Computed values

[PBEsol+DMFT] orthorhombic Ni4ZnO5 (001) (Immm, No. 71), 7.3-Å-thick slab (remark: not the ground state): largest screened d-shell local moment in the paramagnetic phase = 1.910 Bohr magnetons, instantaneous d-shell moment (maximum over sites) = 1.935 Bohr magnetons
[PBEsol+DMFT] tetragonal VMoO5 (P4/n, No. 85): largest screened d-shell local moment in the paramagnetic phase = 0.830 Bohr magnetons, instantaneous d-shell moment (maximum over sites) = 1.592 Bohr magnetons
[PBEsol+DMFT] trigonal VMnGaC (P-3m1, No. 164), neutral N_i, 32 atoms per supercell: largest screened d-shell local moment in the paramagnetic phase = 1.849 Bohr magnetons, instantaneous d-shell moment (maximum over sites) = 2.534 Bohr magnetons
[PBEsol+DMFT] triclinic Li6Nb2O7 (P-1, No. 2): largest screened d-shell local moment in the paramagnetic phase = 0.000 Bohr magnetons, instantaneous d-shell moment (maximum over sites) = 1.389 Bohr magnetons
[PBEsol+DMFT] L21 MnCo2Si: largest screened d-shell local moment in the paramagnetic phase = 3.298 Bohr magnetons, instantaneous d-shell moment (maximum over sites) = 3.499 Bohr magnetons
[PBEsol+DMFT] cubic CoFe (Pm-3m, No. 221): largest screened d-shell local moment in the paramagnetic phase = 2.302 Bohr magnetons, instantaneous d-shell moment (maximum over sites) = 2.611 Bohr magnetons
[PBEsol+DMFT] tetragonal VNbW2O10 (P4mm, No. 99), neutral Va_O (next to 1 V and 1 W), 28 atoms per supercell: largest screened d-shell local moment in the paramagnetic phase = 2.787 Bohr magnetons, instantaneous d-shell moment (maximum over sites) = 2.922 Bohr magnetons
[PBEsol+DMFT] monoclinic ZnAs2, Mn_Zn (site 1 of 2), 1 out of 8: largest screened d-shell local moment in the paramagnetic phase = 4.651 Bohr magnetons, instantaneous d-shell moment (maximum over sites) = 4.692 Bohr magnetons
[PBEsol+DMFT] FeIr3 (Pm-3m): largest screened d-shell local moment in the paramagnetic phase = 1.147 Bohr magnetons, instantaneous d-shell moment (maximum over sites) = 2.167 Bohr magnetons
[PBEsol+DMFT] CsMnBr3 (P63/mmc), (10-10) surface, 13.1 Å film (remark: not the ground state): largest screened d-shell local moment in the paramagnetic phase = 4.868 Bohr magnetons, instantaneous d-shell moment (maximum over sites) = 4.881 Bohr magnetons
[PBEsol+DMFT] trigonal Cr3Ta2NbC6 (P3m1, No. 156), Si_C (site 5 of 6), 1 out of 24: largest screened d-shell local moment in the paramagnetic phase = 1.321 Bohr magnetons, instantaneous d-shell moment (maximum over sites) = 2.229 Bohr magnetons
[PBEsol+DMFT] perovskite LiNiH3: largest screened d-shell local moment in the paramagnetic phase = 0.029 Bohr magnetons, instantaneous d-shell moment (maximum over sites) = 0.954 Bohr magnetons
[PBEsol+DMFT] WRh (P4/mmm), (101) surface, 4.5 Å film: largest screened d-shell local moment in the paramagnetic phase = 0.054 Bohr magnetons, instantaneous d-shell moment (maximum over sites) = 1.274 Bohr magnetons, effective mass enhancement = 1.051
[PBEsol+DMFT] monoclinic Ca2Rh2Fe2AsP3 (C2, No. 5): largest screened d-shell local moment in the paramagnetic phase = 0.510 Bohr magnetons, instantaneous d-shell moment (maximum over sites) = 1.782 Bohr magnetons, effective mass enhancement = 1.427
[PBEsol+DMFT] tetragonal YMnGe (P4/nmm, No. 129): largest screened d-shell local moment in the paramagnetic phase = 2.509 Bohr magnetons, instantaneous d-shell moment (maximum over sites) = 2.975 Bohr magnetons
[PBEsol+DMFT] D03 Fe3Ge: largest screened d-shell local moment in the paramagnetic phase = 2.408 Bohr magnetons, instantaneous d-shell moment (maximum over sites) = 2.648 Bohr magnetons
[PBEsol+DMFT] tetragonal Sr2Mn2OSe2F2 (I4/mmm, No. 139): largest screened d-shell local moment in the paramagnetic phase = 4.789 Bohr magnetons, instantaneous d-shell moment (maximum over sites) = 4.811 Bohr magnetons
[PBEsol+DMFT] tetragonal MnAu2Ag (I-4m2, No. 119): largest screened d-shell local moment in the paramagnetic phase = 3.935 Bohr magnetons, instantaneous d-shell moment (maximum over sites) = 4.007 Bohr magnetons
[PBEsol+DMFT] 2H-VSe2 (P6_3/mmc, No. 194), two-dimensional structure, 1 layer thick: largest screened d-shell local moment in the paramagnetic phase = 0.682 Bohr magnetons, instantaneous d-shell moment (maximum over sites) = 1.892 Bohr magnetons, effective mass enhancement = 1.760
[PBEsol+DMFT] xifengite (Fe5Si3): largest screened d-shell local moment in the paramagnetic phase = 1.068 Bohr magnetons, instantaneous d-shell moment (maximum over sites) = 1.992 Bohr magnetons
[PBEsol+DMFT] orthorhombic CoNi3Al3 (Imm2, No. 44): largest screened d-shell local moment in the paramagnetic phase = 0.710 Bohr magnetons, instantaneous d-shell moment (maximum over sites) = 1.516 Bohr magnetons, effective mass enhancement = 1.865
[PBEsol+DMFT] Pb3O4 (Pbam), Cu substituting for Pb (site 2 of 2), 1 in 12: largest screened d-shell local moment in the paramagnetic phase = 0.844 Bohr magnetons, instantaneous d-shell moment (maximum over sites) = 0.940 Bohr magnetons
[PBEsol+DMFT] cubic NbB (Fm-3m, No. 225): largest screened d-shell local moment in the paramagnetic phase = 0.024 Bohr magnetons, instantaneous d-shell moment (maximum over sites) = 1.640 Bohr magnetons, effective mass enhancement = 1.047
[PBEsol+DMFT] hexagonal Nb4ZnSnC2 (P-6m2, No. 187): largest screened d-shell local moment in the paramagnetic phase = 0.049 Bohr magnetons, instantaneous d-shell moment (maximum over sites) = 1.713 Bohr magnetons, effective mass enhancement = 1.081